First-principles data

Crystal	Case	Functional	Remark	Result
an N vacancy with added F near the interface of SiO2 on the polar faces of GaN	5.9 Å into the GaN from interface 2, the N face, (000-1), of GaN against SiO2	r2SCAN meta-GGA	one site in one model; not checked against measurements	energy of reaction for passivation, with the atomic chemical potential fixed by F2 molecules and EF at the centre of the GaN band gap (negative if energy is released) -4.31 eV; passivation ΔE (exothermic negative) for reaction with HF giving off 1/2 H2, Fermi level at gap center of GaN -1.49 eV
C on Si's site with added F near the interface of nitrided SiO2 on the polar faces of 4H-SiC	5.8 Å deep on the 4H-SiC side of interface 1, nitrided SiO2/Si-face 4H-SiC(0001)	r2SCAN meta-GGA	one site in one model; not checked against measurements	ΔE_rxn of passivation by atom exchange with molecular F2 (< 0 if exothermic, mid-gap Fermi level in 4H-SiC) 0.90 eV; ΔEr of passivation by HF releasing 1/2 H2 (ΔEr < 0 exothermic), EF = midgap of 4H-SiC 3.72 eV
W on Ga's site with added F near the interface of amorphous HfO2 on amorphous InGaZnO4	1.4 Å into the amorphous InGaZnO4 from interface 1	HSE06 hybrid DFT	one site in one model; includes a wider rearrangement of the stack; not checked against measurements	defect passivation energy, F2 molecule reference, mid-gap Fermi level of amorphous InGaZnO4 (negative = energy released) -1.07 eV; energy of reaction for passivation from HF with 1/2 H2 given off, Fermi energy at midgap of amorphous InGaZnO4 (negative = exothermic) 1.83 eV
oxygen vacancy with an added fluorine atom near the interface of orthorhombic Hf0.5Zr0.5O2(100) deposited on amorphous SiO2	5.9 Å from interface 1, on the orthorhombic Hf0.5Zr0.5O2 side	r2SCAN meta-GGA	one site in one model; not checked against measurements	defect passivation reaction energy, F2 molecule chemical-potential reference, exothermic negative, EF at midgap of orthorhombic Hf0.5Zr0.5O2 -5.77 eV; passivation reaction energy (negative if exothermic) from HF, releasing 1/2 H2 (Fermi level at mid-gap of orthorhombic Hf0.5Zr0.5O2) -2.95 eV